1. Fe2Co3Pt5 (P4/mmm), Ir dopant on a Pt site (Ir_Pt) (site 1 of 3), dopant: Ir, 20%: DFT (PBEsol) lattice parameter a 2.660 Å, unit-cell edge length c 18.24 Å, average bond length at the dopant site (12 nearest neighbors) 2.580 Å, atomic volume change ΔΩ/Ω_0 -1.847 %